Formula, Case, Theory, Remark, d_C-H [Å], Height relative to the topmost heavy atom of the surface before adsorption [Å]
"surface of dried amorphous SiO2, with exposed Si atoms under strain and 1.4 free OH per square nanometre", "C atom (bonded to 3 H and Si; C-Si 1.85 Å) of intact adsorbed SiMe3(NHSiMe3), surface coverage 0.69 nm⁻²", r²SCAN+rVV10, "one small patch, and a learned potential made the glass; the surface is metastable, as it has a lower form", 1.09, 0.7